Simulation summary

OH-covered a-SiO2 with 4.1 OH sites per nm², reaction O-H* + O-GaCl2* → (O)2GaCl* + HCl (later ligand exchange; following O-H* + GaCl3 → O-GaCl2* + HCl; the grafted Ga is bonded to one O and one OH of the surface), lateral cell size 1.45 nm² by r²SCAN+rVV10 (remark: one patch of a glass that a learned potential made) => H-Cl distance at the transition state (a bond that the reaction forms) 1.30 Å, O-H distance at the transition state (a bond that the reaction breaks) 2.30 Å, Ga-Cl distance at the transition state (a bond that the reaction breaks) 2.42 Å, lower bound on the transition state's imaginary frequency 450 cm-1